Computed values

At the HSE06 on r²SCAN+rVV10 geometries level, NbOI2-structured monolayer NbOBr2 (at -2% strain along the halogen-bridged axis with the other axis held, in a form with no polar shift, on the polar form's lattice) (remark: not checked against measurements) shows a total energy with respect to the polar structure of 68.10 meV per 8-atom cell. At the r²SCAN+rVV10 level, 1L-NbOI2 (NbOI2-type) (strain: -2% biaxial, structure: nonpolar, lattice: as in the polar phase) (remark: not checked against measurements; it has no polar well) shows a total energy with respect to the polar structure of 0.0 meV per 8-atom cell. At the HSE06 on r²SCAN+rVV10 geometries level, an NbOI2-type monolayer of NbOCl2 (in a form with no polar shift, on the polar form's lattice) (remark: not checked against measurements) shows a total energy with respect to the polar structure of 76.54 meV per 8-atom cell.